Q: What does r2SCAN give for KBr2 (C2/m) (+3% biaxial strain parallel to (100)) (remark: doubtful: this method may have relaxed the cell to another structure than the given one)?
A: The calculated minimum direct band gap is 2.507 eV.

Q: What does evGW0@r²SCAN give for Hf2CN4 (P-3m1)?
A: The calculated minimum direct band gap is 3.863 eV.

Task: estimate the r2SCAN result for AlB3As4 (R3m) (P = 4 GPa).
Answer: calculated minimum direct band gap 1.207 eV

Task: estimate the r²SCAN0 result for Cd3ZnSe3Te (Cm) (P = 4.5 GPa).
Answer: calculated minimum direct band gap 2.450 eV

Task: estimate the DD-RSH-CAM result for SnSi7C8 (P-4m2).
Answer: calculated minimum direct band gap 2.150 eV

Q: What does r²SCAN0 give for hafnium silicate (HfSiO4) (I4_1/amd) (+2% biaxial strain parallel to (110))?
A: The calculated minimum direct band gap is 8.756 eV, the strain energy E_s is 9.555 meV atom⁻¹ and the avg. in-plane stress (+ = tension) is 7.106 GPa.

Q: What does LDA give for BeCdSeTe (I2_12_12_1)?
A: The calculated minimum direct band gap is 1.302 eV.

Q: What does r²SCAN+D3(BJ)-ATM+SOC give for AgAl2S3I (Cm)?
A: The calculated minimum direct band gap is 2.408 eV.

Task: estimate the HSE06 result for In3AlP2As2 (Amm2).
Answer: calculated minimum direct band gap 1.292 eV

Q: What does HSE06 give for Ba2Nb2O7 (C2/m)?
A: The calculated minimum direct band gap is 5.865 eV.

Q: What does rMGGAC give for Tl2MgSiS4 (I-42m) (at the lattice parameters of K2MgSiS4)?
A: The calculated minimum direct band gap is 1.363 eV.

When CaF2 (fluorite, Fm-3m) is measured, the smallest direct gap is 11.7 eV (single crystal, Γ15-Γ1 interband transition, above exciton peak, reflection spectra).
Task: estimate the RS-DDH result for calcium fluoride (CaF2) (P4_2/mnm).
Answer: calculated minimum direct band gap 11.88 eV

Task: estimate the DD-r²SCANH result for GaAl4As4Sb (Imm2).
Answer: calculated minimum direct band gap 2.003 eV

Q: What does DD-RSH-CAM give for Zr2GeSiO8 (I-4)?
A: The calculated minimum direct band gap is 7.559 eV.

Task: estimate the HSE06 result for Mg3NCl2I (Pm).
Answer: calculated minimum direct band gap 3.267 eV

Task: estimate the HISS result for CsBrI2 (R-3m).
Answer: calculated minimum direct band gap 2.906 eV